Calculated properties

- amorphous InZnO_x (In/Zn = 1/2), In atom (bonded to 5 O; 2.62 Å from the defect) at an O vacancy (charge +2; the missing O was bonded to 3 In and 2 Zn; nearest metals Zn at 2.2 Å, In at 2.4 Å, In at 2.4 Å, Zn at 2.4 Å and In at 2.6 Å): r2SCAN (remark: not checked against measurements; a learned potential made the glass; without the cell's charged background, about 0.2 eV higher per unit of positive charge; with the core hole its sign may differ) In 1s BE shift (initial state only) vs. mean In BE of the defect-free film 0.53 eV, initial-state indium 1s core-electron binding energy minus that of the same atom without the defect 0.30 eV
- MeNH2 adsorbed on bare Co(0001), coverage 1.19 per nm², intact: rev-vdW-DF2 (remark: the same calculation in r2SCAN+rVV10 missed its lab check) E_slab+ads − E_slab − E_ads,free -1.07 eV